Electrons in PbSnTe2 (space group R3m) was studied in r2SCAN+SOC (remark: The undoped crystal's own electrons and holes change the coefficient by 10 μV/K or more up to 10¹⁹ per cm³ at 300 K, up to 10²⁰ at 600 K and up to 10²⁰ at 900 K, and the second set's often at heavier doping and lower temperature too. Those values hang on the gap, and on giving electrons and holes the same relaxation time. r2SCAN usually makes a gap too narrow. HSE06 gives these bands a gap of 0.16 eV), where its Seebeck coefficient at 300 K (doping 1e+18 per cm³) equals -45 μV/K, its Seebeck coefficient at 300 K (doping 1e+19 per cm³) equals -173 μV/K, its Seebeck coefficient at 300 K (doping 1e+20 per cm³) equals -108 μV/K and its Seebeck coefficient at 300 K (doping 1e+21 per cm³) equals -30 μV/K.

Within r2SCAN+SOC, holes in SrTi(BO3)2 (space group R-3) is found to have a Seebeck coefficient at 300 K (doping 1e+18 per cm³) of 717 μV/K, a Seebeck coefficient at 300 K (doping 1e+19 per cm³) of 519 μV/K, a Seebeck coefficient at 300 K (doping 1e+20 per cm³) of 324 μV/K and a Seebeck coefficient at 300 K (doping 1e+21 per cm³) of 154 μV/K.

Holes in wolframite-type gallium orthoniobate was studied in r2SCAN+SOC, where its Seebeck coefficient at 300 K (doping 1e+18 per cm³) equals 754 μV/K, its Seebeck coefficient at 300 K (doping 1e+19 per cm³) equals 556 μV/K, its Seebeck coefficient at 300 K (doping 1e+20 per cm³) equals 360 μV/K and its Seebeck coefficient at 300 K (doping 1e+21 per cm³) equals 178 μV/K.

Within r2SCAN+SOC, electrons in Zr3O3N2 (space group Cm) is found to have a Seebeck coefficient at 300 K (doping 1e+18 per cm³) of -564 μV/K, a Seebeck coefficient at 300 K (doping 1e+19 per cm³) of -367 μV/K, a Seebeck coefficient at 300 K (doping 1e+20 per cm³) of -181 μV/K and a Seebeck coefficient at 300 K (doping 1e+21 per cm³) of -40 μV/K.